With r²SCAN, we obtain for orthorhombic Rh6ZnIn5 in Cmmm a volume per atom of 16 Å³/atom.
Calculations on monoclinic SrBi in C2/m with r2SCAN+rVV10 yield an imaginary part of the interband dielectric function at 3 eV of 11 and an imaginary part of the interband dielectric function at 5 eV of 7.1.
Calculations on hexagonal ScAg3Zn2 in P63/mmc with r²SCAN yield a 3d-projected electron count per Sc site in the occupied bands of 2.0, an occupied Sc 3d band centre relative to EF of -1.89 eV, a 4d-projected electron count per Ag site in the occupied bands of 9.8, an occupied Ag 4d band centre relative to EF of -5.15 eV, a 3d-projected electron count per Zn site in the occupied bands of 10 and an occupied Zn 3d band centre relative to EF of -7.55 eV.
Calculations on rhombohedral Mn2Ni3P in R-3m with r²SCAN yield an imaginary part of the interband dielectric function at 0.5 eV of 48, an imaginary part of the interband dielectric function at 0.75 eV of 37, an imaginary part of the interband dielectric function at 1 eV of 51, an imaginary part of the interband dielectric function at 1.25 eV of 36, an imaginary part of the interband dielectric function at 1.5 eV of 28 and an imaginary part of the interband dielectric function at 2 eV of 24.
With r²SCAN, we obtain for triclinic La3GdN4 in P1 a theoretical direct gap Eg^dir of 1.15 eV.
Calculations on orthorhombic Ce2AcNpO8 in Pmmm with r2SCAN shifted to the HSE06 gap yield a refractive index along the a axis at 589 nm of 2.27, a RI at 589 nm (along b) of 2.39 and a nc(589 nm) of 2.48.
Calculations on Ti2WIn in P4/mmm with r²SCAN yield a 5p-projected electron count per In site in the occupied bands of 2.5 and an occupied In 5p band centre relative to EF of -2.77 eV.
With r2SCAN+rVV10, we obtain for orthorhombic AuSn2Sb2 in Pbam a shortest Au–Sn bond length of 2.76 Å and a shortest Au–Sb bond length of 2.86 Å.
With r2SCAN+rVV10, we obtain for Na2TlPuCl6 in R3 a VB1–VB2 splitting in the spin channel of the VBM of 0.18 eV and an absolute energy difference between the majority- and minority-spin VBMs of 1.62 eV.
Calculations on CrNiP2 in Pmc21 with r²SCAN yield a D(EF) of 0.31 per eV per atom.
Calculations on rhombohedral Cs2HoNp3O12 in R-3m with r²SCAN yield a magnitude of the Np spin magnetic moment with spin-orbit coupling, excluding 4f moments of 0.60 μ_B and a net non-4f spin moment including spin–orbit interaction of 1.85 μB per formula unit.
With r²SCAN, we obtain for orthorhombic KYTiO4 in Pbcm an avg. Bader vol. (K) of 18.5 Å3, an avg. Bader vol. (Y) of 12.4 Å3, an avg. Bader vol. (Ti) of 7.0 Å3 and an avg. Bader vol. (O) of 14.1 Å3.